Calculated properties

formula  space group  functional  result
GaRhZr4  I422, #97  r2SCAN  shear modulus 38.0 GPa; Young's modulus 104 GPa; Poisson's ratio 0.36; density 7.47 g/cc; incompressibility K 125 GPa; Ranganathan–Ostoja-Starzewski anisotropy index 0.62
ScZrNiSi2  C2/m  r2SCAN  unscreened free-carrier plasma energy ħω_p 2.94 eV; minimum Drude plasma frequency over polarization directions 2.73 eV; lowest bulk plasmon energy 17.55 eV; total solar absorptance of an opaque surface 49 %; visible transmittance T_vis at a film thickness of 10 nm 26 %; hyperbolic bandwidth 0.00 eV
CrSbS  P213  r2SCAN  volume 20 A^3/atom
ordered Sc3GeSe0.5S1.5  C2/m, #12  r2SCAN  ρ × λ (worst axis) 25.6 ×10⁻¹⁶ Ω m²
BeCdS2  I-42d, #122  r2SCAN  electron density-of-states effective mass 0.29 mₑ; N_c at 300 K 3.9e+18 per cm³; energy separation between the two lowest conduction bands 0.45 eV; effective mass (holes) 0.87 mₑ; hole DOS mass m_dh 0.95 mₑ; valence band effective density of states N_v at 300 K 2.3e+19 per cm³
C4H7ONICl  P-1, #2  r2SCAN+rVV10 shifted to the HSE06 gap  direct-transition absorption onset at α = 1 × 10⁴ cm⁻¹ 3.92 eV; theoretical absorption onset energy minus bandgap 0.03 eV; direct-transition absorption onset at α = 10 × 10⁴ cm⁻¹ 5.24 eV; direct absorption coefficient at 589 nm 0.00 per μm; ideal PCE at 0.5 μm absorber thickness (direct transitions only) 0.1 %
PPdRbSe4  I4/mcm, #140  r2SCAN+rVV10  splitting of the top two valence bands 0.22 eV
Pd3Te  Fm-3m, #225  r2SCAN  interband contribution to ε_2 at 0.5 eV 66; interband contribution to ε_2 at 0.75 eV 31; interband contribution to ε_2 at 1 eV 19; interband contribution to ε_2 at 1.25 eV 14; interband contribution to ε_2 at 1.5 eV 13; interband contribution to ε_2 at 2 eV 19
FeTaO4  Pbcn  r2SCAN+U shifted to the HSE06 gap  refractive index along the a axis at 589 nm 2.34; b-axis refractive index at 589 nm 2.28; n (E ∥ c, λ = 589 nm) 2.36
AlSc6Sn2  P-62m, #189  r2SCAN  average atomic basin volume of scandium from Bader analysis 14.7 Å3; average atomic basin volume of aluminum from Bader analysis 38.9 Å3; average atomic basin volume of tin from Bader analysis 42.2 Å3
F2Se3SnSr2  Pnma, #62  r2SCAN  K/G 1.82; longitudinal sound velocity 3.96 km/s; shear sound velocity 2.23 km/s; average sound speed v_avg 2.48 km/s; T_Debye 260 K; minimum phonon thermal conductivity 0.58 W/(m K)
VWFe2  P4/mmm  r2SCAN  ρ × λ (worst axis) 13.0 ×10⁻¹⁶ Ω m²; spin polarization of the current 7 %
YRh2B2  I4/mmm  r2SCAN  shortest Rh–B distance 2.15 Å; shortest Y–B distance 3.03 Å
Cu4La3Mg2  C2/m, #12  r2SCAN  bulk modulus B_0 51 GPa
LiNbO3-type LiO3U  -  r2SCAN+U  size of the O NMR quadrupolar coupling C_Q 0.932 MHz; highest O NQR frequency 0.269 MHz
B2BaO6Zn2  P-1, #2  r2SCAN  elastic stiffness constant C11 141 GPa; elastic stiffness constant C12 77.5 GPa; elastic stiffness constant C13 71.8 GPa; elastic stiffness constant C22 184 GPa; elastic stiffness constant C23 66.3 GPa; elastic stiffness constant C33 79.4 GPa